Calculations on Ga-substituted polar orthorhombic Hf0.75Zr0.25O2 with Ga on 12.5% of cation sites and 3.12% of the O sites vacant to compensate it (cell relaxed to zero stress, single Hf21Zr7Ga4O62 SQS, lowest-energy polarization inversion path found with no imposed uniformity, 32 f.u.) with LDA (remark: not checked against measurements) yield an activation barrier for ferroelectric switching of 49.4 meV per formula unit.
Calculations on Pca2₁ ZrO2 with 3.12% La on cation sites and 1.56% Cl on anion sites (no applied stress, one quasirandom Zr31LaO63Cl supercell, single-domain homogeneous reversal by way of the T phase (P4_2/nmc)) with PBEsol (remark: not checked against measurements) yield an activation barrier for ferroelectric switching of 52.3 meV per formula unit, an energy of the switched state referenced to the as-built state, dopants staying on the same sites of 10.5 meV per formula unit and a spontaneous polarization P_s (half the switched charge along c) of 52.5 μC cm⁻².
Calculations on wurtzite GaN with Mg on 8.33% of the cation sites and Sn on 8.33% of the cation sites (stress-free, one quasi-random Ga40Mg4Sn4N48 cell, uniform polarization reversal through the layered hexagonal structure) with HSE06 on r2SCAN+rVV10 geometries (remark: not checked against measurements) yield an activation barrier for ferroelectric switching of 404.4 meV per formula unit.
With HSE06 on r2SCAN+rVV10 geometries, we obtain for polar orthorhombic HfO2 (space group 29) with a cation-site Sn fraction of 6.25% (film orientation (001), biaxial strain 0%, one Hf30Sn2O64 SQS, switching path: uniform, polar ↔ spacer layer swap) (remark: not checked against measurements) an activation barrier for ferroelectric switching of 75.7 meV per formula unit.
With r²SCAN, we obtain for wurtzite Al0.75Sc0.25N with 4.17% of the anions replaced by As (no applied stress, one quasirandom Al36Sc12N46As2 supercell, single-domain homogeneous reversal by way of the h-BN-type structure) (remark: not checked against measurements) an activation barrier for ferroelectric switching of 215.6 meV per formula unit, an energy of the switched state referenced to the as-built state, dopants staying on the same sites of 41.5 meV per formula unit and a spontaneous polarization P_s (half the switched charge along c) of 111.8 μC cm⁻².
With r2SCAN+rVV10, we obtain for polar Pca2₁ HfO2 with cation-site fractions of 6.25% Y and 3.12% W (cell relaxed to zero stress, single Hf29Y2WO64 SQS, lowest-energy polarization inversion path found with no imposed uniformity, 32 f.u.) (remark: not checked against measurements) an activation barrier for ferroelectric switching of 52.0 meV per formula unit.
With r2SCAN+rVV10, we obtain for polar Pca2₁ HfO2 with cation-site fractions of 3.12% Y and 3.12% V (zero external stress, one special quasi-random Hf30YVO64 cell, domain-wall-free switching with interchange of the spacer and polar layers) (remark: not checked against measurements; another path to the same state is lower) an activation barrier for ferroelectric switching of 71.6 meV per formula unit.
Calculations on polar orthorhombic (Pca21) ZrO2 with Y on 9.38% of the cation sites and V on 9.38% of the cation sites (stress-free, one quasi-random Zr26Y3V3O64 cell, lowest unconstrained path found for polarization reversal in 32 formula units) with PBEsol (remark: not checked against measurements; the polar phase is strongly distorted; the path passes a structure below both polar states) yield an activation barrier for ferroelectric switching of 12.8 meV per formula unit.
With HSE06 on r2SCAN+rVV10 geometries, we obtain for w-Zn0.67Mg0.33O with 8.33% Al and 4.17% compensating vacancies on the cation sublattice (no applied stress, one quasirandom Zn26Mg16Al4O48 supercell, single-domain homogeneous reversal by way of the h-BN-type structure) (remark: not checked against measurements) an activation barrier for ferroelectric switching of 40.5 meV per formula unit.
With PBEsol, we obtain for Gd-substituted polar orthorhombic HfO2 with Gd on 12.5% of cation sites and 3.12% of the O sites vacant to compensate it (Hf28Gd4O62 SQS (one configuration), (001) film strained biaxially by 0%, collective polarization reversal, o-t-o path) (remark: not checked against measurements) an activation barrier for ferroelectric switching of 41.7 meV per formula unit, an energy of the switched state referenced to the as-built state, dopants staying on the same sites of 37.9 meV per formula unit and a spontaneous polarization P_s (half the switched charge along c) of 37.4 μC cm⁻².
With r²SCAN, we obtain for polar Pca2₁ HfO2 with cation-site fractions of 12.5% Y and 6.25% Mo (zero stress, single Hf26Y4Mo2O64 SQS, homogeneous polarization switching via Pbcm, O ions crossing the cation planes) (remark: not checked against measurements) an activation barrier for ferroelectric switching of 193.8 meV per formula unit, an energy of the switched state referenced to the as-built state, dopants staying on the same sites of 3.0 meV per formula unit and a spontaneous polarization P_s (half the switched charge along c) of 73.6 μC cm⁻².
With r²SCAN, we obtain for wurtzite AlN co-doped with Mg (8.33% of cation sites) and Si (8.33% of cation sites) ((0001) thin film, 0% epitaxial strain, one Al40Mg4Si4N48 SQS supercell, lowest unconstrained path found for ferroelectric switching of 48 f.u.) (remark: not checked against measurements) an activation barrier for ferroelectric switching of 79.6 meV per formula unit.
With LDA, we obtain for polar orthorhombic (Pca21) Hf0.5Zr0.5O2 with N on 3.12% of the anion sites and F on 3.12% of the anion sites (zero external stress, one special quasi-random Hf16Zr16O60N2F2 cell, domain-wall-free switching with interchange of the spacer and polar layers) (remark: not checked against measurements) an activation barrier for ferroelectric switching of 74.8 meV per formula unit, an energy of the switched state referenced to the as-built state, dopants staying on the same sites of 51.4 meV per formula unit and a spontaneous polarization P_s (half the switched charge along c) of 52.6 μC cm⁻².
Calculations on wurtzite AlN with Ga on 12.5% of the cation sites and La on 12.5% of the cation sites (stress-free, one quasi-random Al36Ga6La6N48 cell, uniform polarization reversal through the layered hexagonal structure) with LDA (remark: not checked against measurements) yield an activation barrier for ferroelectric switching of 271.2 meV per formula unit, an energy of the switched state referenced to the as-built state, dopants staying on the same sites of 3.3 meV per formula unit and a spontaneous polarization P_s (half the switched charge along c) of 126.6 μC cm⁻².
Calculations on polar orthorhombic (Pca21) HfO2 with La on 9.38% of the cation sites and V on 9.38% of the cation sites (stress-free, one quasi-random Hf26La3V3O64 cell, lowest unconstrained path found for polarization reversal in 32 formula units) with r2SCAN+rVV10 (remark: not checked against measurements; the polar phase is strongly distorted; the path passes a structure below both polar states) yield an activation barrier for ferroelectric switching of 26.0 meV per formula unit.
Calculations on polar Pca2₁ Hf0.5Zr0.5O2 with cation-site fractions of 6.25% Al and 6.25% Ta (Hf14Zr14Al2Ta2O64 SQS (one configuration), (001) film strained biaxially by -2%, collective polarization reversal, o-t-o path) with r²SCAN (remark: not checked against measurements; the tetragonal structure is distorted) yield an activation barrier for ferroelectric switching of 63.4 meV per formula unit, an energy of the switched state referenced to the as-built state, dopants staying on the same sites of 3.6 meV per formula unit and a spontaneous polarization P_s (half the switched charge along c) of 54.8 μC cm⁻².
With HSE06 on r2SCAN+rVV10 geometries, we obtain for w-Zn0.67Mg0.33O with 2.08% Si and 2.08% compensating vacancies on the cation sublattice (no applied stress, one quasirandom Zn30Mg16SiO48 supercell, single-domain homogeneous reversal by way of the h-BN-type structure) (remark: not checked against measurements) an activation barrier for ferroelectric switching of 62.1 meV per formula unit.
With r²SCAN, we obtain for wurtzite Zn0.67Mg0.33O with 4.17% of the anions replaced by S (cell relaxed to zero stress, single Zn32Mg16O46S2 SQS, lowest-energy polarization inversion path found with no imposed uniformity, 48 f.u.) (remark: not checked against measurements) an activation barrier for ferroelectric switching of 55.8 meV per formula unit.
With PBEsol, we obtain for polar orthorhombic (Pca21) ZrO2 with Ti on 12.5% of the cation sites ((001) film at 0% biaxial strain, one quasi-random Zr28Ti4O64 cell, uniform polarization reversal with the polar and spacer layers swapping roles) (remark: not checked against measurements) an activation barrier for ferroelectric switching of 32.1 meV per formula unit, an energy of the switched state referenced to the as-built state, dopants staying on the same sites of -0.2 meV per formula unit and a spontaneous polarization P_s (half the switched charge along c) of 52.0 μC cm⁻².
Calculations on polar Pca2₁ HfO2 with cation-site fractions of 3.12% Ba and 3.12% Mo (zero external stress, one special quasi-random Hf30BaMoO64 cell, domain-wall-free switching with interchange of the spacer and polar layers) with r2SCAN+rVV10 (remark: not checked against measurements) yield an activation barrier for ferroelectric switching of 60.9 meV per formula unit, an energy of the switched state referenced to the as-built state, dopants staying on the same sites of 1.7 meV per formula unit and a spontaneous polarization P_s (half the switched charge along c) of 52.9 μC cm⁻².
Calculations on Mg/Hf co-substituted wurtzite-type AlN with cation fractions x_Mg = 12.5% and x_Hf = 12.5% and the dopants fully segregated to every second cation plane normal to [0001] (no applied stress, Al36Mg6Hf6N48 supercell, polarity inversion in 48 f.u. via the lowest-energy unconstrained route found) with r2SCAN+rVV10 (remark: not checked against measurements) yield an activation barrier for ferroelectric switching of 76.3 meV per formula unit.
With HSE06 on r2SCAN+rVV10 geometries, we obtain for wurtzite GaN with Mg on 6.25% of the cation sites and W on 2.08% of the cation sites (stress-free, one quasi-random Ga44Mg3WN48 cell, lowest unconstrained path found for polarization reversal in 48 formula units) (remark: not checked against measurements) an activation barrier for ferroelectric switching of 97.6 meV per formula unit.
With r2SCAN+rVV10, we obtain for wurtzite AlN with Ca on 8.33% of the cation sites and Hf on 8.33% of the cation sites ((0001) film at 0% biaxial strain, one quasi-random Al40Ca4Hf4N48 cell, lowest unconstrained path found for polarization reversal in 48 formula units) (remark: not checked against measurements) an activation barrier for ferroelectric switching of 74.1 meV per formula unit.
Calculations on polar Pca2₁ HfO2 with cation-site fractions of 3.12% Al and 3.12% V (zero stress, single Hf30AlVO64 SQS, homogeneous polarization switching via Pbcm, O ions crossing the cation planes) with PBEsol (remark: not checked against measurements) yield an activation barrier for ferroelectric switching of 155.0 meV per formula unit, an energy of the switched state referenced to the as-built state, dopants staying on the same sites of -2.4 meV per formula unit and a spontaneous polarization P_s (half the switched charge along c) of 74.1 μC cm⁻².